Computed values

1. cubic HfFeNi4 (space group #216): r2SCAN site-resolved magnetic moment (Hf) -0.18 Bohr magnetons, site-resolved magnetic moment (Fe) 3.23 Bohr magnetons, site-resolved magnetic moment (Ni) 0.42 Bohr magnetons